Formula  Symmetry  System  Functional  WF [eV]
Ru3CuAl2  P-3m1, trigonal  (10-10) facet, t_film = 10.9 Å  GGA-PBEsol  4.7
LaNiCuAl2  P4/nmm  (100) surface, 6.3 Å film  rMS-RPBEl  3.4